{"compound": "the gas-phase oxidative addition Ru(dmbd)(CO)2 + CH3OH → RuH(CH3O)(dmbd)(CO)2", "system": "dmbd: 2,3-dimethylbutadiene", "method": "ωB97X-D3(BJ)", "remark": "a species has a lower, rearranged form", "product O-H distance for the bond that was broken [angstrom]": 2.55, "residual O···H Mayer bond order in the product after cleavage of that bond": 0.00, "MBO of the newly formed Ru–O bond in the product": 0.59, "MBO of the newly formed Ru–H bond in the product": 0.89}